According to HSE06@PBE, ZnCdSi₂O₆ in Cm has a calculated band gap E_g of 3.14 eV.